The band of the Si-O stretch of OH bonded to Si (one mode per cell) at the reacting site after the step Hf-O-H* + Ti(OMe)4 → Hf-O-Ti(OMe)3* + MeOH (earlier: HfCl4 binds at O-H and loses Cl as HCl, then H2O replaces the grafted group's Cl with OH, releasing HCl (three times)) on α-cristobalite SiO2(101) surface with 4.9 single silanol groups per nm² (cell area 1.6 nm²) was studied in PBEsol (remark: the product may have lower forms), where its average length of the stretching bonds equals 1.621 Å.
An O atom (bonded to 2 Ga and 1 Zn; to 2 Ga and 2 Zn without the defect; 3.31 Å from the defect) at interstitial H (charge +1; as a hydroxyl; nearest metals Zn at 2.4 Å, In at 2.6 Å, Zn at 2.8 Å, Ga at 3.2 Å and Ga at 3.4 Å) in amorphous In-Ga-Zn oxide (In:Ga:Zn = 3:2:1) was studied in r²SCAN (remark: not checked against measurements; a learned potential made the glass; without the cell's charged background, about 0.2 eV higher per unit of positive charge; with the core hole its sign may differ), where its initial-state oxygen 1s core-electron binding energy minus its mean value in the film without defects equals -0.15 eV and its initial-state ΔBE(O 1s) vs. the same atom without the defect equals -0.71 eV.
Within r²SCAN, F migration by the interstitial mechanism in Ta5N6 (P63/mcm) (at the highest saddle for diffusion in three dimensions, F next to 2 Ta and 4 N, host Ta displaced off the lattice sites) (remark: the real crystal is probably full of vacancies, unlike this ideal one) is found to have a q_Bader(F) of -0.72 e and a fluorine atomic volume V from Bader partitioning of 8.5 Å³.
one W atom on free-standing pristine monolayer 1T-PtS2 was studied in rev-vdW-DF2 on r2SCAN+rVV10 geometries (remark: not checked against measurements; assumes that the spin changes freely; at its deepest site the atom has taken the place of one Pt, which it pushed off), where its activation energy for penetration of the sheet from its lowest-energy site equals 1.80 eV.
Within r2SCAN+rVV10//rev-vdW-DF2, Ru(acac)2(CO)2 adsorbed on Al-terminated RuAl(100) (acac: acetylacetonate) (remark: the same calculation in rev-vdW-DF2 missed its lab check on binding energies) is found to have a harmonic Gibbs free energy of adsorption at 10 Pa and 200 °C of -2.88 eV, a harmonic Gibbs free energy of adsorption at 10 Pa and 300 °C of -2.54 eV and a harmonic Gibbs free energy of adsorption at 10 Pa and 400 °C of -2.20 eV.
Pd on Zn's site in ZnTe (F-43m) was studied in HSE06, where its nearest-neighbour Pd–Te distance, charge state -2 equals 2.57 Å and its off-center distance of the Pd dopant, charge state -2 equals 0.01 Å.
gaseous IrHF3 (name: trifluorohydridoiridium) was studied in binary-encounter-Bethe (BEB) theory on G0W0 levels//ωB97X-D3(BJ) (remark: not checked against measurements), where its ionization rate constant K_iz for Maxwellian electrons at T_e = 2 eV equals 8.8e-17 m³/s, its ionization rate constant K_iz for Maxwellian electrons at T_e = 3 eV equals 9.4e-16 m³/s, its ionization rate constant K_iz for Maxwellian electrons at T_e = 5 eV equals 7.8e-15 m³/s and its ionization rate constant K_iz for Maxwellian electrons at T_e = 10 eV equals 5e-14 m³/s.
A hydroxyl's O at interstitial H (charge +1) in amorphous 1:4:1 indium-gallium-zinc oxide was studied in LAK with a full core hole on r2SCAN geometries (remark: such values missed their lab check; a learned potential made the glass; some sites include a lasting rearrangement of the glass), where its site-averaged oxygen K-edge X-ray absorption onset for the 6 atoms bound to 1 indium and 1 gallium (taken at 0.25 Mb after 1 eV broadening and calibration to the experimental peak of ZnO) equals 533.61 eV, its site-averaged oxygen K-edge X-ray absorption onset for the 3 atoms bound to 1 indium and 2 gallium (taken at 0.25 Mb after 1 eV broadening and calibration to the experimental peak of ZnO) equals 533.99 eV, its onset energy E_onset of the O K absorption edge at 0.25 Mb (average of the 4 sites with a first coordination shell of 1 In, 1 Ga and 1 Zn, 1 eV broadening, calibrated against the measured ZnO peak) equals 533.92 eV, its centre of gravity of the oxygen K-edge absorption spectrum over 528–548 eV, with 1 eV broadening and calibration to the measured peak of ZnO, averaged across 32 sites equals 539.50 eV, its min E_centroid across 32 sites for O K-edge XAS (528–548 eV, 1 eV broadening, calibrated on the measured ZnO peak) equals 538.73 eV and its highest O K-edge XAS centroid among 32 sites (528–548 eV window, 1 eV broadening, aligned to the experimental peak of ZnO) equals 540.01 eV.
Within rev-vdW-DF2, N(CH3)2-covered Al-terminated Ni2Al3(10-11) (surface cell area 1.21 nm²) (remark: not checked against measurements) is found to have an average formation energy ΔE_form per adsorbed species at 0.8 adsorbates/nm², with gaseous CH4, NH3 and H2 as references of 0.33 eV, an average formation energy ΔE_form per adsorbed species at 1.7 adsorbates/nm², with gaseous CH4, NH3 and H2 as references of 0.26 eV, an average formation energy ΔE_form per adsorbed species at 2.5 adsorbates/nm², with gaseous CH4, NH3 and H2 as references of 0.44 eV, an average formation energy ΔE_form per adsorbed species at 3.3 adsorbates/nm², with gaseous CH4, NH3 and H2 as references of 0.58 eV, an average formation energy ΔE_form per adsorbed species at 4.1 adsorbates/nm², with gaseous CH4, NH3 and H2 as references of 0.71 eV and an average formation energy ΔE_form per adsorbed species at 5.0 adsorbates/nm², with gaseous CH4, NH3 and H2 as references of 0.91 eV.
Within binary-encounter-Bethe (BEB) theory on Hartree-Fock orbitals with an ωB97M-V threshold, gaseous In(AsH3) (name: (arsine)indium) (remark: this method missed its lab check) is found to have a maximum total electron ionization cross section σ_max of 10.9 Å².
A C atom (in C2H5O; bonded to 3 H and C) of the adsorbed product of the step OH* + EtOH → OEt* + H2O on OH-terminated β-Ga2O3(010) with 5.8 terminal and 5.8 bridging hydroxyls per nm² (at a coverage of 0.73/nm²) was studied in r2SCAN on r2SCAN+rVV10 geometries (remark: the product may have lower forms), where its C Bader charge (ground state) equals 0.00 e, its Bader charge of C with the core hole (hole charge included) equals -1.09 e and its Bader electrons gained by the adsorbate upon core-hole creation (overestimates the charge transfer) equals 0.12.
a shorted capacitor of polar (Pca21) Hf0.5Zr0.5O2 (001) on Ti-ended TiN(111) and under Au(111) (8 cation planes thick, ordered alloy, rock-salt TiN and fcc Au strained to fit the film, abrupt single-domain model, polarization counted from cubic fluorite) was studied in r2SCAN+rVV10 (remark: not checked against measurements; an electrode reconstructed; such voltages were far off in lab checks, mostly with the wrong sign), where its (φ_n^top − φ_n^bottom)/e at zero displacement field equals 2.00 V.
solid Ti(C16H29Si)(C7H7) (C16H29Si has SMILES Cc1c(C(C)C)c(C(C)C)c(C)[c-]1[Si](C)(C)C, C7H7 has SMILES C1=CC=C[CH-]C=C1) (molecular crystal, space group Cmce, 4 formula units per primitive cell, hypothetical packing copied from the Zr analogue) was studied in rev-vdW-DF2, where its density ρ equals 1.242 g/cm^3, its lattice constant along the shortest cell axis equals 13.769 Å, its second-longest unit-cell edge equals 14.541 Å and its lattice constant along the longest cell axis equals 20.750 Å.
Within r²SCAN, an O atom (bonded to 1 In, 1 Ga and 1 Zn; to 1 In, 2 Ga and 1 Zn without the defect; 1.39 Å from the defect) at an O vacancy (charge +2; the missing O was bonded to 1 In, 2 Ga and 1 Zn; nearest metals In at 2.0 Å, Ga at 2.3 Å, Zn at 2.4 Å, Ga at 2.4 Å and In at 2.7 Å) in amorphous In-Ga-Zn oxide (In:Ga:Zn = 1:3:2) (remark: not checked against measurements; a learned potential made the glass; includes a lasting rearrangement of the glass; without the cell's charged background, about 0.2 eV higher per unit of positive charge; with the core hole its sign may differ) is found to have an initial-state oxygen 1s core-electron binding energy minus its mean value in the film without defects of 0.07 eV and an initial-state ΔBE(O 1s) vs. the same atom without the defect of 0.40 eV.
an isolated Au adatom at the B-type step (triangular microfacet) on Pt(111) was studied in transition-state theory on r2SCAN+rVV10 with PBEsol's prefactor (remark: this method missed its lab check on barriers; the slab's magnetism may be an artefact; only a scale, as the barrier is under 3 kT), where its terrace diffusion hop rate per path at 400 °C equals 8.6e+10 s⁻¹.
Within r²SCAN, polar orthorhombic (Pca21) HfO2 with Ca on 3.12% of the cation sites and Ta on 6.25% of the cation sites (stress-free, one quasi-random Hf29Ta2CaO64 cell) is found to have a mean static k value at fixed strain of 22.3, a static dielectric tensor component ε_11 at fixed strain, with 1 along the long axis a of 19.8, an ε_22^S (static) of 24.6 and a static dielectric constant along the polar c axis at fixed strain of 22.4.